Simulation summary

An O atom (bonded to 2 Ga and 1 Zn at 1.82 to 2.07 Å) in underdense amorphous InGaZnO4 of density 5.53 g/cm³ (quenched, defect-free, sample ID 2) was studied in r²SCAN with semicore states (remark: such values missed their lab check; a learned potential made the glass), where its quadrupole coupling C_Q of ¹⁷O equals -5.33 MHz.